According to r2SCAN meta-GGA, the Mössbauer signal from 193Ir nuclei in cubic Al1 Ir1 Rh1 Ti1 in F$\bar{4}$3m, #216 has an Ir isomer shift relative to Ir metal of 0.69 mm/s and a Mössbauer quadrupole splitting of iridium of 0.00 mm/s. At the r2SCAN meta-GGA level, the 193Ir Mössbauer spectrum of VRuIr in Cmcm shows an Ir isomer shift relative to Ir metal of 1.31 mm/s.